diamond cubic Si (space group Fd-3m), C on Si's site next to S on Si's site, charge +1, spin 1/2, about C3v symmetry, nucleus: C with 3 Si at 1.91 Å, part of the defect and with the most spin
functional: HSE06
remark: sensitive to the k-mesh
N↑ − N↓ in the atom's Voronoi cell: 0.599 electrons
s-orbital spin population in the atom's PAW sphere: 0.021 electrons
net p-electron spin within the atom's projector augmented-wave sphere: 0.299 electrons

4H-SiC (space group P63mc, no. 186), magnesium-vacancy pair (Mg_Si–Vac_C), 4H polytype, charge -1, spin 1/2, on the hexagonal site of C and the quasi-cubic site of Si, about Cs symmetry, nucleus: Si with 3 C at 1.88 Å, with the most spin
functional: HSE06
N↑ − N↓ in the atom's Voronoi cell: 0.390 electrons
s-orbital spin population in the atom's PAW sphere: 0.040 electrons
net p-electron spin within the atom's projector augmented-wave sphere: 0.150 electrons
atomic d spin population ρd (PAW sphere): 0.002 electrons